{"formula": "a-InGaZnO4 (cooling rate 3 K/ps)", "case": "O atom (bonded to 3 In and 1 Zn at 1.97 to 2.29 Å), quenched sample no. 1, free of defects", "xc": "r2SCAN with semicore states", "remark": "such values missed their lab check; a learned potential made the glass", "quadrupole coupling C_Q of ¹⁷O [MHz]": 1.62}